an N vacancy near the interface of Si3N4 on the polar faces of GaN, 1.8 Å into the amorphous Si3N4 from interface 2, the N face, (000-1), of GaN against Si3N4, at a site bonded to 3 Si by HSE06 (remark: one site in one model; this method missed its lab check) -> isotropic 29Si hyperfine parameter at the most spin-polarized atom in charge state 0 -446.8 MHz
a Si dangling bond (backed by two Si and one O) with added S near the interface of HfO2/SiO2 on Si(001), 0.5 Å into the Si from interface 4, the lower (001) face of Si against SiO2 by HSE06 (remark: one site in one model; the passivant also bonds to other atoms; its rebonding leaves an atom further out short of a bond; this method missed its lab check) -> isotropic 29Si hyperfine parameter at the most spin-polarized atom in charge state 0 -296.5 MHz
O vacancy near the interface of SiO2 deposited on the polar faces of Al0.25Ga0.75N, Al0.25Ga0.75N(000-1)/a-SiO2, N face, interface 2, 5.8 Å into a-SiO2, site coordinated by 2 Si by HSE06 (remark: one site in one model; this method missed its lab check) -> isotropic 29Si hyperfine parameter at the most spin-polarized atom in charge state +1 -1397.1 MHz
an O vacancy with added OH near the interface of Si4O5N2 on Si(001), 0.3 Å into the amorphous Si4O5N2 from interface 1 by HSE06 (remark: one site in one model; its depth differs with its charge; this method missed its lab check) -> isotropic 29Si hyperfine parameter at the most spin-polarized atom in charge state 0 -287.0 MHz